DFT results

## Ba4SI3 in P2/c, monoclinic
r²SCAN+rVV10 results
absolute reflectance anisotropy between polarizations at 1550 nm: 12 points